Task: estimate the r2SCAN molecular dynamics result for the recoil ejection of Cl from the surface of clean Si(100)-p(2×2) buckled-dimer surface after addition of 1.7 HCl per nm² (PKA: outermost Cl with 1 Cl–Si bond to the surface, E_PKA = 5.04 eV, direction: outward normal, cell: 1.18 nm², temperature: 0 K, one trajectory).
Answer: force on Cl at 10.16 fs (positive back toward the surface) 2.59 eV/Å, force on Cl at 22.47 fs (positive back toward the surface) 2.30 eV/Å, force on Cl at 35.67 fs (positive back toward the surface) 1.85 eV/Å, force on Cl at 55.47 fs (positive back toward the surface) 0.99 eV/Å and force on Cl at 77.47 fs (positive back toward the surface) 0.37 eV/Å